a-InZnO (In:Zn = 1:2), O atom (neighbours Zn at 1.92 Å (which has 4 O), Zn at 1.95 Å (4 O), In at 2.09 Å (6 O); 3.96 Å from the defect) at an O vacancy (charge 0; the missing O was bonded to 2 In and 2 Zn; nearest metals In at 1.5 Å, Zn at 1.9 Å, In at 2.6 Å, Zn at 3.0 Å and Zn at 3.0 Å) by r2SCAN meta-GGA (remark: not checked against measurements; a learned potential made the glass; with the core hole its sign may differ) => initial-state contribution to the O 1s binding energy shift from the average over O atoms in the defect-free film -0.63 eV, initial-state O 1s core-level binding energy shift relative to the same atom in the defect-free structure -0.66 eV
a-InGaZnO₄ at a low density of 4.75 g/cm³, O atom (bonded to 2 Ga and 1 Zn; 3.08 Å from the defect) at interstitial H (charge -1; as a hydroxyl; nearest metals Zn at 2.3 Å, Ga at 2.3 Å, In at 2.6 Å, In at 2.8 Å and In at 2.8 Å) by r2SCAN meta-GGA (remark: not checked against measurements; a learned potential made the glass; it may ionize in a larger cell; metals trap two of the electrons, and in HSE06 such forms are almost never as stable as charge +1; includes a lasting rearrangement of the glass; without the cell's charged background, about 0.2 eV higher per unit of positive charge; with the core hole its sign may differ) => initial-state contribution to the O 1s binding energy shift from the average over O atoms in the defect-free film 0.40 eV, initial-state O 1s core-level binding energy shift relative to the same atom in the defect-free structure -0.22 eV
amorphous In-Ga-Zn oxide (In:Ga:Zn = 5:1:3), O atom (bonded to 3 In and 1 Zn; to 2 In and 1 Zn without the defect; 3.39 Å from the defect) at interstitial H (charge -1; as a hydroxyl; nearest metals Ga at 2.4 Å, Ga at 2.6 Å, Zn at 2.6 Å, In at 2.7 Å and In at 2.8 Å) by r2SCAN meta-GGA (remark: not checked against measurements; a learned potential made the glass; it may ionize in a larger cell; metals trap two of the electrons, and in HSE06 such forms are almost never as stable as charge +1; includes a lasting rearrangement of the glass; without the cell's charged background, about 0.2 eV higher per unit of positive charge; with the core hole its sign may differ) => initial-state contribution to the O 1s binding energy shift from the average over O atoms in the defect-free film 0.03 eV, initial-state O 1s core-level binding energy shift relative to the same atom in the defect-free structure 0.80 eV
a-InGaZnO (In:Ga:Zn = 4:2:3), O atom (neighbours Zn at 2.00 Å (which has 5 O), In at 2.10 Å (5 O), In at 2.23 Å (5 O), In at 2.26 Å (6 O); 2.58 Å from the defect) at an O vacancy holding two H (charge 0; as two H on metals; the missing O was bonded to 3 In; nearest metals In at 2.0 Å, In at 2.2 Å, In at 2.3 Å, Ga at 3.0 Å and Zn at 3.1 Å) by r2SCAN meta-GGA (remark: not checked against measurements; a learned potential made the glass; with the core hole its sign may differ) => initial-state contribution to the O 1s binding energy shift from the average over O atoms in the defect-free film -0.43 eV, initial-state O 1s core-level binding energy shift relative to the same atom in the defect-free structure -0.27 eV
a-InGaZnO (In:Ga:Zn = 1:2:1), O atom (bonded to 3 In and 1 Ga; 3.91 Å from the defect) at interstitial H (charge -1; as a hydroxyl; nearest metals Ga at 2.4 Å, In at 2.5 Å, Ga at 3.0 Å, In at 3.3 Å and Ga at 3.3 Å) by r2SCAN meta-GGA (remark: not checked against measurements; a learned potential made the glass; metals trap two of the electrons, and in HSE06 such forms are almost never as stable as charge +1; includes a lasting rearrangement of the glass; without the cell's charged background, about 0.2 eV higher per unit of positive charge; with the core hole its sign may differ) => initial-state contribution to the O 1s binding energy shift from the average over O atoms in the defect-free film 0.14 eV, initial-state O 1s core-level binding energy shift relative to the same atom in the defect-free structure -0.01 eV
a-InZnO (In:Zn = 1:1), O atom (bonded to 3 In and 1 Zn; 3.20 Å from the defect) at interstitial H (charge +1; as a hydroxyl; nearest metals In at 2.3 Å, Zn at 2.5 Å, In at 2.6 Å, In at 2.6 Å and In at 2.9 Å) by r2SCAN meta-GGA (remark: not checked against measurements; a learned potential made the glass; without the cell's charged background, about 0.2 eV higher per unit of positive charge; with the core hole its sign may differ) => initial-state contribution to the O 1s binding energy shift from the average over O atoms in the defect-free film -0.26 eV, initial-state O 1s core-level binding energy shift relative to the same atom in the defect-free structure 0.01 eV
a-InGaZnO (In:Ga:Zn = 3:1:2), O atom (bonded to 2 In and 1 Ga; 3.03 Å from the defect) at an O vacancy holding one H (charge +1; as H on metal; the missing O was bonded to 2 In and 1 Ga; nearest metals Ga at 1.8 Å, In at 2.2 Å, In at 2.4 Å, Ga at 3.4 Å and Zn at 3.5 Å) by r2SCAN meta-GGA (remark: not checked against measurements; a learned potential made the glass; without the cell's charged background, about 0.2 eV higher per unit of positive charge; with the core hole its sign may differ) => initial-state contribution to the O 1s binding energy shift from the average over O atoms in the defect-free film -0.31 eV, initial-state O 1s core-level binding energy shift relative to the same atom in the defect-free structure 0.13 eV
amorphous In-Ga oxide (In:Ga = 1:5), O atom (bonded to 3 Ga; 3.87 Å from the defect) at an O vacancy (charge +2; the missing O was bonded to 3 Ga; nearest metals Ga at 2.0 Å, Ga at 2.1 Å, Ga at 2.5 Å, In at 3.0 Å and Ga at 3.3 Å) by r2SCAN meta-GGA (remark: not checked against measurements; a learned potential made the glass; without the cell's charged background, about 0.2 eV higher per unit of positive charge; with the core hole its sign may differ) => initial-state contribution to the O 1s binding energy shift from the average over O atoms in the defect-free film 0.76 eV, initial-state O 1s core-level binding energy shift relative to the same atom in the defect-free structure 0.01 eV
a-InGaO (In:Ga = 3:1), O atom (bonded to 2 In and 1 Ga; 3.39 Å from the defect) at an O vacancy holding one H (charge -1; as H on metal; the missing O was bonded to 3 In and 1 Ga; nearest metals In at 2.1 Å, Ga at 2.2 Å, In at 2.5 Å, In at 2.7 Å and In at 3.7 Å) by r2SCAN meta-GGA (remark: not checked against measurements; a learned potential made the glass; it may ionize in a larger cell; metals trap two of the electrons, and in HSE06 such forms are almost never as stable as charge +1; without the cell's charged background, about 0.2 eV higher per unit of positive charge; with the core hole its sign may differ) => initial-state contribution to the O 1s binding energy shift from the average over O atoms in the defect-free film 0.30 eV, initial-state O 1s core-level binding energy shift relative to the same atom in the defect-free structure -0.14 eV
amorphous In-Ga-Zn oxide (In:Ga:Zn = 2:1:1), O atom (bonded to 1 In, 1 Ga and 1 Zn; 3.29 Å from the defect) at interstitial H (charge -1; as H on metal; nearest metals In at 1.7 Å, Zn at 2.3 Å, Ga at 3.0 Å, In at 3.4 Å and In at 3.4 Å) by r2SCAN meta-GGA (remark: not checked against measurements; a learned potential made the glass; usually not the lowest form at this charge; without the cell's charged background, about 0.2 eV higher per unit of positive charge; with the core hole its sign may differ) => initial-state contribution to the O 1s binding energy shift from the average over O atoms in the defect-free film -0.29 eV, initial-state O 1s core-level binding energy shift relative to the same atom in the defect-free structure 0.05 eV
amorphous Ga₂O₃ (a-Ga₂O₃), O atom (bonded to 3 Ga; 3.38 Å from the defect) at interstitial H (charge +1; as a hydroxyl; nearest metals Ga at 2.3 Å, Ga at 2.3 Å, Ga at 2.8 Å, Ga at 2.8 Å and Ga at 3.2 Å) by r2SCAN meta-GGA (remark: not checked against measurements; a learned potential made the glass; without the cell's charged background, about 0.2 eV higher per unit of positive charge; with the core hole its sign may differ) => initial-state contribution to the O 1s binding energy shift from the average over O atoms in the defect-free film 0.41 eV, initial-state O 1s core-level binding energy shift relative to the same atom in the defect-free structure 0.10 eV
a-InGaZnO (In:Ga:Zn = 4:1:1), O atom (bonded to 3 In; to 4 In without the defect; 3.30 Å from the defect) at an O vacancy holding two H (charge +2; as one H on metal and a hydroxyl; the missing O was bonded to 3 In and 1 Ga; nearest metals In at 2.2 Å, In at 2.2 Å, In at 2.3 Å, Ga at 2.4 Å and In at 3.1 Å) by r2SCAN meta-GGA (remark: not checked against measurements; a learned potential made the glass; without the cell's charged background, about 0.2 eV higher per unit of positive charge; with the core hole its sign may differ) => initial-state contribution to the O 1s binding energy shift from the average over O atoms in the defect-free film -0.01 eV, initial-state O 1s core-level binding energy shift relative to the same atom in the defect-free structure -0.09 eV
amorphous In-Ga-Zn oxide (In:Ga:Zn = 3:1:1), O atom (bonded to 3 In and 1 Ga; 3.89 Å from the defect) at an O vacancy holding two H (charge 0; as two H on metals; the missing O was bonded to 2 In and 2 Zn; nearest metals Zn at 1.9 Å, In at 2.2 Å, Zn at 2.5 Å, In at 2.5 Å and Zn at 3.0 Å) by r2SCAN meta-GGA (remark: not checked against measurements; a learned potential made the glass; with the core hole its sign may differ) => initial-state contribution to the O 1s binding energy shift from the average over O atoms in the defect-free film 0.49 eV, initial-state O 1s core-level binding energy shift relative to the same atom in the defect-free structure 0.08 eV
a-InGaO (In:Ga = 1:1), O atom (bonded to 3 Ga; 3.23 Å from the defect) at an O vacancy holding one H (charge -1; as H on metal; the missing O was bonded to 1 In and 2 Ga; nearest metals Ga at 1.9 Å, Ga at 2.0 Å, In at 2.2 Å, In at 3.1 Å and Ga at 3.2 Å) by r2SCAN meta-GGA (remark: not checked against measurements; a learned potential made the glass; it may ionize in a larger cell; metals trap two of the electrons, and in HSE06 such forms are almost never as stable as charge +1; without the cell's charged background, about 0.2 eV higher per unit of positive charge; with the core hole its sign may differ) => initial-state contribution to the O 1s binding energy shift from the average over O atoms in the defect-free film 0.45 eV, initial-state O 1s core-level binding energy shift relative to the same atom in the defect-free structure -0.02 eV
amorphous In-Ga-Zn oxide (In:Ga:Zn = 1:1:2), O atom (bonded to 1 In, 1 Ga and 1 Zn; 2.69 Å from the defect) at interstitial H (charge +1; as a hydroxyl; nearest metals Ga at 2.4 Å, Zn at 2.5 Å, Zn at 2.6 Å, Zn at 2.8 Å and Ga at 2.9 Å) by r2SCAN meta-GGA (remark: not checked against measurements; a learned potential made the glass; without the cell's charged background, about 0.2 eV higher per unit of positive charge; with the core hole its sign may differ) => initial-state contribution to the O 1s binding energy shift from the average over O atoms in the defect-free film -0.16 eV, initial-state O 1s core-level binding energy shift relative to the same atom in the defect-free structure 0.10 eV